Relaxed structures from a DFT study of these cases:
- an O vacancy with added 2 F near the interface of amorphous ZrO2 on amorphous Al2O3
- an O vacancy near the interface of amorphous ZrO2 on amorphous Al2O3

They can include metastable forms and reference structures, such as a clean host or a free molecule. Learned potentials proposed many of the starting structures, and made any amorphous part.

A periodic cell (Al52F2O157Zr40, charge +1, net moment 1 μB), relaxed in HSE06:
251
Lattice="11 0 0 0 11 0 0 0 23.5601" pbc="T T T"
Al 7.74 5.678 0.003
Al 3.271 7.134 0.06
O 0.69 4.498 0.159
Zr 0.014 6.542 0.191
Zr 4.605 2.232 0.426
Zr 1.089 9.453 0.366
O 9.58 3.078 0.527
O 3.737 5.402 0.524
O 7.088 7.214 0.55
O 2.276 0.136 0.586
Zr 8.102 1.765 0.814
Zr 8.008 8.894 1.034
Zr 4.457 9.983 1.05
O 10.078 8.268 1.061
O 1.702 7.564 1.219
O 4.362 7.765 1.404
O 8.567 10.918 1.415
O 7.404 4.952 1.621
O 0.82 1.929 1.671
O 6.292 9.801 1.723
Zr 5.33 5.761 1.864
O 4.324 1.042 1.989
O 4.971 3.63 2.008
O 10.19 5.83 2.109
Zr 10.948 3.794 2.162
O 0.727 9.811 2.366
O 6.937 1.583 2.577
O 3.306 9.844 2.727
Zr 2.025 0.564 2.758
O 1.583 4.291 3.039
Zr 10.598 8.091 3.074
O 8.438 8.915 3.098
Zr 2.955 7.893 3.166
O 3.884 6.101 3.305
Zr 8.245 5.322 3.423
O 6.601 6.675 3.379
Zr 7.426 10.758 3.422
Zr 5.153 2.325 3.571
O 9.45 3.598 3.59
O 1.244 7.147 3.757
O 3.235 1.562 4.094
O 9.055 0.736 4.156
O 6.903 3.895 4.223
O 9.345 6.958 4.394
O 5.999 9.564 4.408
O 0.94 0.741 4.475
Zr 2.652 4.921 4.548
O 4.352 3.801 4.691
Zr 7.394 7.932 4.853
Zr 8.316 2.474 5.018
O 10.83 8.973 4.965
O 6.48 1.414 5.147
O 3.386 8.363 5.258
Zr 10.358 10.866 5.52
O 8.399 9.708 5.614
O 1.721 3.442 5.686
O 7.496 5.951 5.68
Zr 5.785 4.707 5.949
Zr 2.292 1.461 5.951
O 1.451 6.005 5.96
O 4.186 5.943 6.062
Zr 10.702 7.2 6.122
Zr 4.813 9.585 6.1
O 4.125 0.506 6.29
O 9.922 1.88 6.288
O 10.152 5.199 6.364
O 6.46 8.35 6.616
O 7.679 3.441 6.724
O 1.266 10.952 6.814
Zr 2.91 7.181 6.988
O 4.851 3.303 7.231
Zr 0.796 4.283 7.278
O 1.05 8.16 7.37
Zr 5.755 1.477 7.481
Zr 8.43 5.215 7.527
O 9.242 7.396 7.604
Zr 7.811 9.701 7.564
O 9.893 10.441 7.562
O 7.763 0.815 7.778
O 6.343 5.341 7.923
O 3.779 8.768 7.925
O 5.807 10.379 7.853
O 1.553 2.434 7.968
O 2.441 5.391 8.103
Zr 9.542 1.653 8.299
O 10.008 3.716 8.424
Zr 0.694 9.909 8.438
O 4.016 1.002 8.879
F 0.264 5.959 8.941
Zr 5.112 4.283 9.102
O 6.168 2.489 9.247
O 10.947 0.73 9.55
O 8.538 5.592 9.549
O 8.383 9.245 9.476
Zr 4.337 10.048 9.524
Zr 2.341 1.805 9.748
O 3.262 3.615 9.843
O 2.182 10.427 9.79
O 4.273 6.027 9.918
Zr 9.491 7.424 9.9
Zr 2.189 5.47 10.046
O 0.12 8.688 10.039
O 8.998 2.261 10.221
O 5.745 8.514 10.272
Zr 9.638 4.194 10.639
O 5.932 10.986 10.556
O 0.872 4.019 10.66
O 2.317 7.325 10.819
Zr 5.689 1.885 11.139
O 5.642 3.989 11.146
Zr 7.352 9.666 11.178
O 10.373 6.135 11.291
Zr 4.497 7.405 11.321
O 3.67 9.306 11.447
Zr 10.223 1.044 11.509
O 3.789 1.549 11.467
Zr 1.565 9.122 11.543
O 8.405 7.868 11.575
O 1.357 1.611 11.697
O 8.254 0.385 11.961
O 8.236 4.505 12.242
O 10.311 2.948 12.318
Al 1.007 3.422 12.341
Al 6.515 4.816 12.348
O 10.971 10.246 12.269
O 6.123 6.544 12.352
F 3.268 5.842 12.546
Al 2.753 1.299 12.903
O 6.475 2.074 13.01
Al 10.659 6.406 12.972
Al 7.548 7.382 13.106
O 6.957 9.117 13.142
O 0.926 7.659 13.171
O 0.85 5.064 13.335
O 2.115 10.502 13.402
O 2.263 3.001 13.548
Al 8.109 1.317 13.574
O 9.86 0.827 13.839
O 9.021 6.403 13.806
Al 2.306 6.697 13.765
O 4.213 0.68 13.874
O 3.516 8.075 14.046
O 6.573 4.578 14.125
Al 0.324 10.71 14.061
Al 8.389 4.554 14.166
Al 3.577 10.025 14.417
Al 5.64 1.462 14.451
O 8.643 2.827 14.495
O 7.037 0.394 14.759
O 4.541 5.7 14.769
Al 6.85 9.605 14.841
Al 1.613 4.101 14.9
O 6.731 7.369 14.922
O 0.898 1.222 15.074
Al 10.256 2.158 15.088
Al 4.877 7.537 15.156
O 2.243 5.811 15.32
O 5.13 9.435 15.338
O 10.816 9.67 15.403
O 10.881 3.868 15.467
Al 5.52 4.411 15.495
O 5.284 2.658 15.722
O 8.242 9.143 15.835
O 8.438 5.189 15.988
Al 8.229 7.266 16.047
O 3.092 10.781 15.98
Al 2.206 1.326 16.241
O 2.441 3.171 16.202
O 10.018 7.066 16.371
O 9.673 1.227 16.496
Al 10.279 5.196 16.621
Al 9.316 10.417 16.55
Al 0.061 8.467 16.694
O 4.267 7.241 16.806
Al 2.382 6.273 17.074
O 5.887 4.845 17.163
Al 4.274 10.289 17.264
O 1.632 7.919 17.358
Al 5.569 2.292 17.502
O 0.783 5.489 17.513
O 7.287 2.837 17.61
Al 7.688 4.685 17.574
O 7.366 7.07 17.64
O 5.373 0.605 17.706
Al 8.575 1.66 17.774
O 10.351 9.695 17.82
O 8.029 10.996 17.795
O 2.523 1.513 17.947
Al 5.611 7.523 17.949
Al 2.557 3.353 18.003
O 9.604 4.402 18.125
O 5.495 9.24 18.08
O 3.224 5.123 18.154
O 2.917 10.058 18.43
O 4.432 3.103 18.652
Al 4.928 4.918 18.724
Al 6.756 10.301 18.787
Al 2.081 8.644 18.921
O 1.146 3.51 19.12
Al 0.171 5.025 19.202
O 7.626 5.108 19.309
O 9.162 2.055 19.357
O 5.314 6.556 19.356
Al 10.656 10.368 19.436
Al 2.638 0.498 19.487
Al 7.976 6.983 19.456
O 7.554 8.875 19.609
O 0.814 0.634 19.737
O 9.699 6.899 19.671
Al 8.814 3.83 19.82
O 0.644 8.984 19.88
O 1.107 6.244 20.147
O 3.032 7.906 20.17
O 6.658 0.419 20.267
Al 0.934 2.305 20.404
O 2.693 1.996 20.494
O 5.309 4.428 20.502
Al 3.93 3.196 20.635
Al 10.976 7.536 20.627
O 9.408 10.765 20.58
Al 8.226 1.253 20.714
O 10.27 4.227 20.751
O 3.716 10.632 20.756
Al 2.671 6.296 21.011
O 7.803 3.016 21.054
Al 5.715 6.093 21.202
O 7.233 7.007 21.161
Al 7.21 8.751 21.332
O 2.935 4.515 21.351
Al 3.936 8.875 21.388
Al 5.242 0.274 21.452
O 5.032 2.217 21.625
O 5.625 9.377 21.693
Al 6.358 3.454 21.864
O 4.298 6.946 21.936
O 0.403 2.394 22.117
O 0.041 8.038 22.33
Al 9.48 10.616 22.332
O 8.415 0.997 22.493
Al 10.32 3.843 22.573
O 6.399 5.072 22.594
O 8.348 9.283 22.579
O 1.917 6.329 22.655
O 9.396 5.487 22.957
O 3.091 8.934 23.032
Al 2.455 4.539 23.125
O 0.021 10.934 23.07
O 5.047 0.342 23.229
O 2.732 2.766 23.444
Al 1.232 1.527 23.506
O 6.547 2.691 23.519

A periodic cell (Al52F2O157Zr40, charge +1, net moment 1 μB), relaxed in HSE06:
251
Lattice="11 0 0 0 11 0 0 0 23.5601" pbc="T T T"
Al 3.322 7.102 0.069
O 0.703 4.478 0.157
Zr 0.036 6.522 0.185
Zr 4.612 2.202 0.42
Zr 1.111 9.426 0.374
O 9.596 3.075 0.524
O 3.767 5.369 0.529
O 7.153 7.239 0.487
O 2.289 0.117 0.595
Zr 8.118 1.788 0.805
O 10.128 8.252 1.071
Zr 8.074 8.87 1.057
Zr 4.509 9.953 1.054
O 1.688 7.533 1.32
O 4.401 7.732 1.407
O 8.609 10.943 1.454
O 7.444 4.96 1.587
O 0.832 1.905 1.686
O 6.348 9.776 1.717
Zr 5.353 5.703 1.866
O 4.388 1.003 1.983
O 5.005 3.598 2.003
O 10.245 5.849 2.129
Zr 0.002 3.773 2.171
O 0.764 9.772 2.39
O 7.003 1.608 2.611
O 3.344 9.803 2.713
Zr 2.043 0.515 2.753
O 1.613 4.313 3.033
Zr 10.7 7.996 3.071
O 8.541 8.93 3.112
Zr 3.012 7.852 3.184
O 3.924 6.064 3.288
O 6.673 6.698 3.344
Zr 8.294 5.344 3.388
Zr 7.531 10.787 3.367
Zr 5.168 2.296 3.584
O 9.491 3.594 3.59
O 1.344 7.041 3.938
O 3.271 1.486 4.082
O 6.972 3.954 4.222
O 9.036 0.732 4.386
O 9.413 6.947 4.393
O 6.137 9.675 4.429
O 0.948 0.687 4.462
Zr 2.676 4.918 4.596
O 4.379 3.791 4.658
Zr 7.465 7.954 4.863
O 10.949 8.913 4.964
Zr 8.35 2.556 5.089
O 6.442 1.566 5.216
O 3.506 8.422 5.228
Zr 10.451 10.737 5.548
O 1.743 3.327 5.568
O 7.493 6.036 5.705
O 8.576 9.536 5.706
Zr 2.313 1.395 5.934
Zr 5.799 4.754 5.909
O 4.166 5.963 5.936
Zr 10.803 7.098 6.13
Zr 4.884 9.656 6.097
O 1.519 5.807 6.212
O 4.156 0.556 6.313
O 10.049 5.147 6.258
O 10.14 2.202 6.374
O 6.494 8.417 6.628
O 7.644 3.511 6.736
O 1.29 10.869 6.787
Zr 0.513 3.961 7.044
Zr 2.994 7.26 6.982
O 4.846 3.392 7.195
Zr 5.784 1.581 7.426
O 1.113 8.124 7.374
O 7.838 0.894 7.594
Zr 8.404 5.291 7.574
Zr 7.829 9.777 7.569
O 9.933 10.505 7.592
O 9.424 7.28 7.685
O 1.549 2.376 7.939
O 6.353 5.44 7.903
O 3.83 8.883 7.877
O 5.862 10.481 7.859
Zr 9.563 1.661 8.321
O 9.906 3.762 8.48
O 3.392 5.911 8.483
Zr 0.738 9.894 8.486
F 0.866 5.45 8.645
O 4.038 1.077 8.925
Zr 5.114 4.376 9.061
O 6.193 2.569 9.188
O 8.35 9.259 9.467
Zr 4.34 10.116 9.521
O 10.989 0.725 9.555
O 8.556 5.645 9.604
Zr 2.308 1.825 9.777
O 3.267 3.661 9.762
O 2.212 10.47 9.755
Zr 9.472 7.464 9.972
O 0.157 8.664 10.052
O 8.989 2.204 10.194
Zr 2.288 5.447 10.179
O 4.449 5.985 10.244
O 5.695 8.571 10.328
O 5.954 0.043 10.549
O 0.93 3.936 10.699
Zr 9.647 4.156 10.659
O 2.475 7.408 10.774
Zr 5.64 1.953 11.074
O 5.678 4.034 11.109
O 10.533 6.149 11.206
Zr 7.33 9.7 11.21
Zr 10.225 0.965 11.506
O 3.745 1.647 11.473
Zr 4.506 7.599 11.541
O 3.66 9.469 11.506
O 8.46 7.941 11.636
O 1.333 1.53 11.725
Zr 1.585 9.073 11.658
O 8.267 0.355 11.965
O 8.277 4.522 12.185
O 10.26 2.85 12.258
Al 6.555 4.875 12.309
O 6.193 6.606 12.33
O 10.957 10.168 12.311
Al 0.959 3.33 12.374
F 3.109 5.706 12.451
Al 2.747 1.29 12.917
O 6.472 2.087 12.926
Al 10.777 6.34 12.958
Al 7.592 7.406 13.16
O 1.14 7.516 13.168
O 6.898 9.138 13.156
O 0.677 4.857 13.345
O 2.096 10.499 13.431
Al 8.104 1.362 13.539
O 2.218 2.94 13.586
O 9.842 0.819 13.84
O 9.096 6.388 13.753
O 4.22 0.695 13.856
Al 2.634 6.603 13.93
O 3.687 8.141 13.882
O 6.614 4.636 14.069
Al 0.307 10.716 14.098
Al 8.402 4.59 14.163
Al 5.622 1.56 14.409
Al 3.601 10.063 14.408
O 8.647 2.854 14.454
O 7.019 0.478 14.73
O 4.351 5.877 14.677
Al 6.833 9.708 14.844
Al 1.498 4.077 14.914
O 6.781 7.356 14.925
O 0.84 1.21 15.124
Al 10.209 2.147 15.119
Al 4.939 7.529 15.161
Al 5.386 4.631 15.319
O 1.93 5.827 15.365
O 5.139 9.487 15.381
O 10.787 9.657 15.411
O 5.207 2.844 15.558
O 10.813 3.828 15.565
O 8.209 9.188 15.826
O 8.412 5.222 15.992
O 3.022 10.744 15.957
Al 8.203 7.31 16.098
O 2.379 3.175 16.215
Al 2.181 1.313 16.252
O 9.972 7.088 16.415
O 9.579 1.219 16.493
Al 9.294 10.423 16.557
Al 10.207 5.186 16.66
Al 0.037 8.47 16.703
O 4.332 7.405 16.821
O 5.821 4.9 17.073
Al 2.188 6.228 17.089
Al 4.313 10.29 17.184
Al 5.462 2.416 17.323
O 5.231 0.747 17.379
O 1.601 7.916 17.371
O 7.203 2.848 17.541
Al 7.608 4.656 17.522
O 0.656 5.5 17.617
O 7.353 7.152 17.686
Al 8.461 1.651 17.753
O 10.33 9.708 17.827
O 7.992 10.967 17.822
O 2.448 1.514 17.96
Al 2.504 3.357 18.006
Al 5.61 7.623 17.992
O 9.523 4.353 18.132
O 3.155 5.174 18.129
O 5.544 9.355 18.183
O 2.961 10.05 18.414
O 4.373 3.158 18.597
Al 4.875 4.977 18.651
Al 2.105 8.649 18.909
Al 6.896 10.2 18.92
O 1.123 3.523 19.168
O 9.076 2.038 19.327
Al 0.094 5.024 19.279
O 7.562 5.1 19.268
O 5.291 6.587 19.359
Al 10.663 10.366 19.436
Al 2.653 0.482 19.465
Al 7.988 6.93 19.469
O 9.716 6.804 19.702
O 7.657 8.815 19.718
O 0.831 0.607 19.773
Al 8.758 3.811 19.784
O 0.637 8.961 19.855
O 1.09 6.203 20.226
O 3.006 7.896 20.194
O 6.662 0.396 20.283
Al 0.967 2.28 20.413
O 2.72 1.979 20.481
O 5.297 4.427 20.466
Al 3.938 3.2 20.596
Al 10.985 7.525 20.632
O 9.416 10.778 20.58
Al 8.218 1.259 20.721
O 10.201 4.194 20.76
O 3.713 10.606 20.771
Al 2.666 6.282 21.033
O 7.779 3.012 21.059
Al 5.698 6.066 21.178
O 7.246 6.936 21.19
Al 5.238 0.254 21.445
O 2.944 4.5 21.37
Al 7.228 8.671 21.424
Al 3.937 8.856 21.396
O 5.023 2.209 21.616
O 5.638 9.337 21.698
Al 6.335 3.446 21.858
O 4.302 6.931 21.942
O 0.419 2.381 22.119
O 0.074 8.036 22.338
Al 9.505 10.622 22.325
O 8.435 0.996 22.501
Al 10.325 3.827 22.564
O 6.364 5.054 22.604
O 8.389 9.284 22.607
O 1.944 6.325 22.704
O 9.418 5.485 22.962
Al 2.471 4.513 23.137
O 3.1 8.9 23.063
O 0.039 10.918 23.089
O 5.061 0.316 23.219
Al 1.239 1.507 23.513
O 2.735 2.742 23.465
O 6.549 2.671 23.514
Al 7.744 5.681 23.511

A periodic cell (Al52F2O157Zr40), relaxed in HSE06:
251
Lattice="11 0 0 0 11 0 0 0 23.5601" pbc="T T T"
Al 3.288 7.137 0.079
O 0.706 4.501 0.158
Zr 0.033 6.547 0.19
Zr 4.624 2.223 0.422
Zr 1.113 9.457 0.379
O 9.6 3.08 0.53
O 3.748 5.403 0.542
O 7.116 7.249 0.508
O 2.299 0.139 0.594
Zr 8.123 1.766 0.817
O 10.105 8.269 1.072
Zr 8.041 8.907 1.068
Zr 4.481 9.98 1.064
O 1.718 7.571 1.231
O 4.386 7.762 1.421
O 8.596 10.921 1.41
O 7.423 4.978 1.61
O 0.841 1.932 1.679
O 6.314 9.809 1.745
Zr 5.345 5.747 1.87
O 4.346 1.036 1.989
O 4.993 3.623 2.002
O 10.226 5.837 2.115
Zr 10.978 3.801 2.162
O 0.746 9.819 2.374
O 6.956 1.582 2.56
O 3.327 9.841 2.738
Zr 2.048 0.565 2.768
O 1.608 4.29 3.051
Zr 10.636 8.077 3.082
O 8.469 8.925 3.117
Zr 2.999 7.889 3.2
O 3.918 6.09 3.32
Zr 8.265 5.325 3.424
O 6.633 6.683 3.372
Zr 7.438 10.771 3.455
Zr 5.181 2.318 3.57
O 9.476 3.598 3.583
O 1.284 7.141 3.769
O 9.094 0.727 4.146
O 3.265 1.555 4.101
O 6.929 3.887 4.212
O 9.377 6.952 4.392
O 6.022 9.544 4.423
O 0.97 0.732 4.485
Zr 2.682 4.91 4.566
O 4.387 3.793 4.691
Zr 7.428 7.931 4.862
Zr 8.355 2.466 5.009
O 10.861 8.959 4.972
O 6.532 1.374 5.091
O 3.419 8.339 5.274
Zr 10.387 10.851 5.53
O 8.425 9.71 5.62
O 1.757 3.429 5.693
O 7.529 5.942 5.667
Zr 2.321 1.443 5.969
Zr 5.826 4.693 5.951
O 1.491 5.993 5.976
O 4.221 5.927 6.08
Zr 10.738 7.193 6.137
Zr 4.841 9.563 6.124
O 4.159 0.487 6.291
O 9.95 1.866 6.276
O 10.188 5.194 6.359
O 6.499 8.334 6.628
O 7.715 3.436 6.705
O 1.292 10.932 6.819
Zr 2.943 7.148 7.032
O 4.892 3.281 7.222
Zr 0.827 4.269 7.294
O 1.087 8.142 7.386
Zr 5.774 1.454 7.516
Zr 8.474 5.208 7.533
O 9.273 7.389 7.601
Zr 7.845 9.687 7.58
O 9.924 10.424 7.568
O 7.788 0.802 7.763
O 6.388 5.321 7.92
O 3.812 8.758 7.927
O 5.838 10.359 7.868
O 1.582 2.413 7.965
O 2.483 5.351 8.116
Zr 9.571 1.635 8.294
O 10.033 3.701 8.405
Zr 0.735 9.89 8.469
O 4.053 0.996 8.877
F 0.307 5.911 8.924
Zr 5.139 4.268 9.098
O 6.199 2.473 9.252
O 10.98 0.709 9.539
O 8.411 9.25 9.495
Zr 4.352 10.042 9.542
O 8.587 5.588 9.55
Zr 2.357 1.783 9.762
O 3.303 3.588 9.849
O 2.225 10.434 9.783
O 4.32 6.005 9.887
Zr 9.523 7.416 9.947
Zr 2.216 5.443 10.069
O 0.146 8.684 10.065
O 9.011 2.236 10.182
O 5.774 8.516 10.245
Zr 9.669 4.162 10.646
O 5.939 10.982 10.579
O 0.898 3.966 10.656
O 2.369 7.34 10.671
O 5.685 3.998 11.135
Zr 5.701 1.889 11.152
Zr 7.364 9.662 11.198
O 10.451 6.141 11.295
Zr 4.549 7.385 11.282
Zr 10.237 0.974 11.492
O 3.804 1.532 11.467
O 3.69 9.268 11.458
O 8.444 7.885 11.603
Zr 1.598 9.028 11.621
O 1.374 1.562 11.689
O 8.265 0.382 11.952
O 8.292 4.501 12.201
O 10.3 2.851 12.263
Al 1 3.336 12.341
Al 6.574 4.84 12.324
O 6.191 6.573 12.3
O 10.993 10.19 12.298
F 3.245 5.847 12.469
Al 2.78 1.278 12.912
O 6.496 2.099 12.994
Al 10.793 6.338 12.996
Al 7.594 7.389 13.147
O 1.155 7.522 13.162
O 6.982 9.137 13.169
O 0.743 4.864 13.325
O 2.136 10.522 13.409
Al 8.129 1.352 13.556
O 2.264 2.944 13.561
O 9.863 0.815 13.844
O 9.103 6.387 13.787
O 4.252 0.693 13.888
Al 2.667 6.667 13.957
O 6.635 4.652 14.088
O 3.611 8.211 14.093
Al 0.341 10.722 14.079
Al 8.423 4.588 14.168
Al 3.603 10.06 14.443
Al 5.649 1.542 14.471
O 8.672 2.854 14.466
O 4.379 5.907 14.729
O 7.061 0.465 14.757
Al 1.535 4.091 14.891
O 6.786 7.38 14.936
Al 6.874 9.687 14.858
O 0.871 1.225 15.109
Al 10.241 2.155 15.109
Al 4.934 7.566 15.216
Al 5.41 4.653 15.339
O 1.947 5.841 15.363
O 5.188 9.522 15.439
O 10.825 9.67 15.406
O 10.841 3.846 15.545
O 5.235 2.863 15.581
O 8.252 9.186 15.848
O 8.434 5.227 16.005
O 3.036 10.763 15.977
Al 8.227 7.31 16.096
O 2.401 3.191 16.209
Al 2.204 1.33 16.25
O 10.001 7.093 16.414
O 9.62 1.235 16.499
Al 9.327 10.437 16.558
Al 10.236 5.193 16.656
Al 0.062 8.481 16.698
O 4.351 7.425 16.881
O 5.849 4.904 17.095
Al 2.215 6.242 17.087
Al 4.354 10.302 17.182
Al 5.491 2.44 17.342
O 5.256 0.771 17.371
O 1.621 7.927 17.372
Al 7.636 4.667 17.534
O 7.236 2.859 17.558
O 0.685 5.504 17.613
O 7.379 7.16 17.694
Al 8.501 1.667 17.76
O 10.364 9.722 17.826
O 8.029 10.984 17.83
O 2.462 1.536 17.961
Al 2.52 3.375 18.004
Al 5.643 7.649 18.026
O 9.553 4.361 18.135
O 3.179 5.184 18.13
O 5.576 9.38 18.211
O 2.992 10.068 18.415
O 4.391 3.171 18.61
Al 4.896 4.995 18.663
Al 2.134 8.666 18.904
Al 6.937 10.216 18.932
O 1.141 3.537 19.171
O 9.113 2.051 19.337
Al 0.116 5.043 19.277
O 7.595 5.111 19.277
O 5.318 6.599 19.38
Al 10.687 10.377 19.442
Al 2.675 0.499 19.465
Al 8.015 6.936 19.477
O 9.744 6.815 19.697
O 7.688 8.821 19.722
O 0.852 0.621 19.775
Al 8.787 3.825 19.791
O 0.667 8.976 19.856
O 1.122 6.226 20.203
O 3.036 7.914 20.187
O 6.688 0.414 20.284
Al 0.987 2.296 20.416
O 2.739 1.994 20.484
O 5.324 4.439 20.471
Al 3.961 3.213 20.596
Al 0.011 7.539 20.629
O 9.435 10.784 20.584
Al 8.244 1.273 20.725
O 10.223 4.222 20.767
O 3.737 10.627 20.77
Al 2.691 6.3 21.027
O 7.803 3.027 21.061
Al 5.712 6.079 21.196
O 7.264 6.942 21.195
O 2.969 4.516 21.363
Al 7.245 8.675 21.425
Al 3.957 8.874 21.396
Al 5.261 0.269 21.451
O 5.046 2.22 21.613
O 5.66 9.355 21.687
Al 6.359 3.456 21.866
O 4.313 6.948 21.949
O 0.431 2.405 22.119
O 0.064 8.051 22.331
Al 9.507 10.624 22.336
O 8.442 1.005 22.496
Al 10.326 3.845 22.573
O 6.372 5.063 22.616
O 8.392 9.286 22.609
O 1.94 6.332 22.675
O 9.409 5.497 22.97
O 3.12 8.936 23.049
Al 2.475 4.538 23.129
O 0.047 10.943 23.077
O 5.073 0.331 23.227
Al 1.25 1.528 23.513
O 6.564 2.681 23.515
O 2.75 2.766 23.456
Al 7.74 5.698 23.539
